Computed values

| crystal | system | theory | remark | point-defect segregation energy from bulk RuAl (negative if exothermic) [eV] |
|---|---|---|---|---|
| migration of the complex of substitutional Cl and a vacancy on Ru sites along the Σ3 (111) symmetric tilt grain boundary about [1-10] in CsCl-structured RuAl | - | PBEsol | not checked against measurements | -3.17 |
| diffusion of the interstitial O along the coincidence interface of RuAl(110) with Ti(0001) | matched at 10:18 surface cells, rotated by 5.3°, Ti strained by -2.2% and -4.2% | r2SCAN | this method missed its lab check; an idealized interface; the defect probably lies lower away from the interface | -2.90 |
| diffusion of the Al self-interstitial along the coincidence interface of RuAl(110) with N-terminated TiN(111) | matched at 13:21 surface cells, rotated by 11.3°, TiN strained by 1.7% and -1.2% | RPBE | the same calculation in r2SCAN missed its lab check; an idealized interface; the defect's lowest form includes an antisite, and might come apart | -2.67 |